## MgAs2 in I4122, tetragonal
r²SCAN results
rms displacement along one axis at 0 K (Mg): 0.063 Å
rms displacement along one axis at 0 K (As): 0.044 Å

## Sr2NiN2 in I4/mmm, tetragonal
r²SCAN results
rms displacement along one axis at 0 K (Sr): 0.040 Å
rms displacement along one axis at 0 K (Ni): 0.043 Å
rms displacement along one axis at 0 K (N): 0.062 Å

## Ni5(SeO3)4Br2 in P-1
r²SCAN+U results
rms displacement along one axis at 0 K (Ni): 0.043 Å
rms displacement along one axis at 0 K (Se): 0.037 Å
rms displacement along one axis at 0 K (Br): 0.051 Å
rms displacement along one axis at 0 K (O): 0.058 Å

## Ni3Te2 in P21/m, monoclinic
r²SCAN results
rms displacement along one axis at 0 K (Ni): 0.047 Å
rms displacement along one axis at 0 K (Te): 0.036 Å

## inverse perovskite LiBaF3
r²SCAN results
rms displacement along one axis at 0 K (Li): 0.081 Å
rms displacement along one axis at 0 K (Ba): 0.037 Å
rms displacement along one axis at 0 K (F): 0.065 Å

## Gd2TeS2 in P-3m1
r²SCAN+rVV10 results
rms displacement along one axis at 0 K (Gd): 0.036 Å
rms displacement along one axis at 0 K (Te): 0.039 Å
rms displacement along one axis at 0 K (S): 0.050 Å

## HfTiO4 in P21212, orthorhombic
r²SCAN results
rms displacement along one axis at 0 K (Hf): 0.028 Å
rms displacement along one axis at 0 K (Ti): 0.041 Å
rms displacement along one axis at 0 K (O): 0.053 Å

## GdScO3 in Pnma
r²SCAN results
rms displacement along one axis at 0 K (Gd): 0.032 Å
rms displacement along one axis at 0 K (Sc): 0.039 Å
rms displacement along one axis at 0 K (O): 0.057 Å

## Ba3Mn2O8 in R-3m, rhombohedral
r²SCAN+U results
rms displacement along one axis at 0 K (Ba): 0.040 Å
rms displacement along one axis at 0 K (Mn): 0.039 Å
rms displacement along one axis at 0 K (O): 0.067 Å

## orthorhombic cordierite Mg2Al4Si5O18
r²SCAN results
rms displacement along one axis at 0 K (Mg): 0.051 Å
rms displacement along one axis at 0 K (Al): 0.044 Å
rms displacement along one axis at 0 K (Si): 0.040 Å
rms displacement along one axis at 0 K (O): 0.058 Å

## MnHfF6 in R-3, rhombohedral
r²SCAN+U results
rms displacement along one axis at 0 K (Mn): 0.045 Å
rms displacement along one axis at 0 K (Hf): 0.033 Å
rms displacement along one axis at 0 K (F): 0.073 Å

## KMgIrCl6 in P-31c
r²SCAN+rVV10 results
rms displacement along one axis at 0 K (K): 0.066 Å
rms displacement along one axis at 0 K (Mg): 0.061 Å
rms displacement along one axis at 0 K (Ir): 0.035 Å
rms displacement along one axis at 0 K (Cl): 0.061 Å

## Ru5Si3 in Pbam
r²SCAN results
rms displacement along one axis at 0 K (Ru): 0.033 Å
rms displacement along one axis at 0 K (Si): 0.049 Å

## BiSb7Te12 in C2/m
r²SCAN+rVV10 results
rms displacement along one axis at 0 K (Bi): 0.039 Å
rms displacement along one axis at 0 K (Sb): 0.045 Å
rms displacement along one axis at 0 K (Te): 0.042 Å

## InSnSe in P-3m1, trigonal
r²SCAN+rVV10 results
rms displacement along one axis at 0 K (In): 0.046 Å
rms displacement along one axis at 0 K (Sn): 0.049 Å
rms displacement along one axis at 0 K (Se): 0.049 Å

## Ba3Sb2O6 in P-1
r²SCAN results
rms displacement along one axis at 0 K (Ba): 0.041 Å
rms displacement along one axis at 0 K (Sb): 0.038 Å
rms displacement along one axis at 0 K (O): 0.072 Å

## Ge2SiSe4 in P21/c
r²SCAN+rVV10 results
rms displacement along one axis at 0 K (Ge): 0.052 Å
rms displacement along one axis at 0 K (Si): 0.050 Å
rms displacement along one axis at 0 K (Se): 0.048 Å

## skippenite (Bi2TeSe2) in R-3m, rhombohedral
r²SCAN+rVV10 results
rms displacement along one axis at 0 K (Bi): 0.038 Å
rms displacement along one axis at 0 K (Te): 0.040 Å
rms displacement along one axis at 0 K (Se): 0.046 Å

## ScCoB4 in Pbam, orthorhombic
r²SCAN results
rms displacement along one axis at 0 K (Sc): 0.040 Å
rms displacement along one axis at 0 K (Co): 0.035 Å
rms displacement along one axis at 0 K (B): 0.053 Å

## CrON in C2/m, monoclinic
r²SCAN results
rms displacement along one axis at 0 K (Cr): 0.034 Å
rms displacement along one axis at 0 K (O): 0.050 Å
rms displacement along one axis at 0 K (N): 0.047 Å

## monoclinic FeNbO4 in P2/c, monoclinic
r²SCAN+U results
rms displacement along one axis at 0 K (Fe): 0.039 Å
rms displacement along one axis at 0 K (Nb): 0.032 Å
rms displacement along one axis at 0 K (O): 0.054 Å

## Bi3InS6 in R3m
r²SCAN+rVV10 results
rms displacement along one axis at 0 K (Bi): 0.036 Å
rms displacement along one axis at 0 K (In): 0.045 Å
rms displacement along one axis at 0 K (S): 0.056 Å

## perovskite HoScO3
r²SCAN results
rms displacement along one axis at 0 K (Ho): 0.032 Å
rms displacement along one axis at 0 K (Sc): 0.039 Å
rms displacement along one axis at 0 K (O): 0.056 Å

## Bi2O2(SeO4) in Ccce, orthorhombic
r²SCAN results
rms displacement along one axis at 0 K (Bi): 0.033 Å
rms displacement along one axis at 0 K (Se): 0.036 Å
rms displacement along one axis at 0 K (O): 0.063 Å

## YAgOTe in P4/nmm, tetragonal
r²SCAN results
rms displacement along one axis at 0 K (Ag): 0.048 Å
rms displacement along one axis at 0 K (Y): 0.038 Å
rms displacement along one axis at 0 K (O): 0.055 Å
rms displacement along one axis at 0 K (Te): 0.040 Å

## Hf5Al2C3 in R-3m
r²SCAN results
rms displacement along one axis at 0 K (Hf): 0.026 Å
rms displacement along one axis at 0 K (Al): 0.060 Å
rms displacement along one axis at 0 K (C): 0.050 Å

## AgMn2InTe4 in I-42m, tetragonal
r²SCAN+rVV10 results
rms displacement along one axis at 0 K (Ag): 0.054 Å
rms displacement along one axis at 0 K (Mn): 0.054 Å
rms displacement along one axis at 0 K (In): 0.045 Å
rms displacement along one axis at 0 K (Te): 0.044 Å

## Sc2Co21B6 in Fm-3m, cubic
r²SCAN results
rms displacement along one axis at 0 K (Sc): 0.042 Å
rms displacement along one axis at 0 K (Co): 0.039 Å
rms displacement along one axis at 0 K (B): 0.060 Å

## CsCa(NO2)3 in R3, rhombohedral
r²SCAN results
rms displacement along one axis at 0 K (Cs): 0.048 Å
rms displacement along one axis at 0 K (Ca): 0.052 Å
rms displacement along one axis at 0 K (N): 0.070 Å
rms displacement along one axis at 0 K (O): 0.079 Å

## YFe2Si2 in I4/mmm, tetragonal
r²SCAN results
rms displacement along one axis at 0 K (Y): 0.036 Å
rms displacement along one axis at 0 K (Fe): 0.042 Å
rms displacement along one axis at 0 K (Si): 0.047 Å

## K2MnF6 in Fm-3m, cubic
r²SCAN+U results
rms displacement along one axis at 0 K (K): 0.065 Å
rms displacement along one axis at 0 K (Mn): 0.045 Å
rms displacement along one axis at 0 K (F): 0.074 Å

## SrOs2P2 in I4/mmm, tetragonal
r²SCAN results
rms displacement along one axis at 0 K (Sr): 0.045 Å
rms displacement along one axis at 0 K (Os): 0.030 Å
rms displacement along one axis at 0 K (P): 0.044 Å